Simulation summary

formula	symmetry	system	method	remark	result
SbAlNP	R3m, rhombohedral	-	PET-MAD-S 1.6 (machine-learned potential)	-	volume 19 Å³ per atom
BaPbSn2O6 (barium lead tin oxide)	Pmm2, orthorhombic	under an applied pressure of 8 GPa	LDA	-	calculated direct band gap 2.561 eV
vacancy-ordered double perovskite Cs2PbCl6	Fm-3m, cubic	uniaxial [111] strain of +0.75%	HSE06@PBE	-	calculated Eg 2.6 eV
TiV2NbO8 (titanium vanadium niobium oxide)	C2/m, monoclinic	-	SCAN	-	magnetization M 0.2 μ_B/atom
In2GeSiO7	Cm, monoclinic	-	PBE	doubtful: it includes the strain energy of another functional's geometry	heat of formation -1.9 eV/atom
GaAlTe2 (gallium aluminum telluride)	-	2D form	PBE+D3(BJ)	-	calculated direct band gap 2.265 eV
NaCoO2 (sodium cobalt oxide)	Pmmn, orthorhombic	uniaxial [001] strain of +1%	PBE	-	magnetization M 0.5 μ_B/atom
rock-salt HfN	Fm-3m	at 2 GPa	PBE	-	density of states N(E) averaged over approximately EF ± 0.2 eV 0.303 states/eV per atom; Fermi velocity averaged over the Fermi surface 10.99 10⁵ m/s